Computed values

cobalt (Co) [P63/mmc], He_i center, ferromagnetic, another low site, He next to 4 Co, 1.39 Å from the nearest ideal Co site
functional: PBEsol on rescaled RPBE geometries
remark: not checked against measurements
energy relative to RPBE's most stable site (He next to 3 Co), without zero-point energy: 0.15 eV

nickel monosilicide (NiSi) [Pnma], P_i center, another low site, P takes a site of Si and pushes that atom out, P next to 5 Ni and 2 Si, one Si atom moved from its own site to a site of Ni, host Ni displaced off the lattice sites, 0.29 Å from the nearest ideal Si site
functional: PBEsol on rescaled r2SCAN geometries
remark: not checked against measurements; the lowest interstitial has a host atom off its site, which may take a high barrier to reach
site energy relative to the r2SCAN minimum, P surrounded by 5 Ni and 2 Si with a single Si-on-Ni antisite and displaced host Ni, ZPE-uncorrected: 0.14 eV

trimolybdenum silicide (Mo3Si) [Pm-3n], B_i center, another low site, B next to 5 Mo and 2 Si, 1.51 Å from the nearest ideal Mo site
functional: PBEsol on rescaled r2SCAN geometries
remark: not checked against measurements
energy relative to the most stable r2SCAN site (B with 1 Si and 4 Mo neighbors) excluding zero-point energy: 0.03 eV

ditungsten carbide (W2C) [P-31m], N_i center, another low site, N takes a site of C and pushes that atom out, N next to 6 W and 1 C, host C displaced off the lattice sites, 0.23 Å from the nearest ideal C site
functional: PBEsol on rescaled r2SCAN geometries
remark: not checked against measurements; the lowest interstitial has a host atom off its site, which may take a high barrier to reach
energy above the r2SCAN most stable configuration, 6-fold W-coordinated N with host C shifted from its lattice positions, ZPE not included: 0.11 eV

TiC [Fm-3m], interstitial S, another low site, S takes a site of C and pushes that atom out, S next to 6 Ti and 3 C, host C displaced off the lattice sites, 0.03 Å from the nearest ideal C site
functional: r2SCAN+rVV10 on rescaled r2SCAN geometries
remark: not checked against measurements; the lowest interstitial has a host atom off its site, which may take a high barrier to reach
energy above the r2SCAN most stable configuration, 6-fold Ti-coordinated S with host C shifted from its lattice positions, ZPE not included: 0.11 eV

molybdenum mononitride (MoN) [Pnma], Cl_i center, another low site, Cl takes a site of N and pushes that atom out, Cl next to 6 Mo and 8 N, host N displaced off the lattice sites, 0.10 Å from the nearest ideal N site
functional: r²SCAN
remark: not checked against measurements; the small cell strains the interstitial, raising its energy
energy above the r2SCAN ground-state configuration (Cl coordinated by 6 Mo and 7 N, host N displaced from its lattice position, ZPE not included): 0.16 eV

tantalum disilicide (TaSi2) [P6222], S_i center, another low site, S next to 4 Si and 3 Ta, host Si displaced off the lattice sites, 0.83 Å from the nearest ideal Si site
functional: RPBE on rescaled r2SCAN geometries
remark: not checked against measurements
energy relative to r2SCAN's most stable site (S next to 3 Si and 4 Ta, host Si displaced off the lattice sites), without zero-point energy: 0.08 eV

Ta2N [P-31m], interstitial B, another low site, B takes a site of N and pushes that atom out, B next to 6 Ta and 1 N, host N displaced off the lattice sites, 0.13 Å from the nearest ideal N site
functional: r2SCAN+rVV10 on rescaled r2SCAN geometries
remark: not checked against measurements; the lowest interstitial has a host atom off its site, which may take a high barrier to reach
energy above the r2SCAN most stable configuration, 6-fold Ta-coordinated B with host N shifted from its lattice positions, ZPE not included: 0.07 eV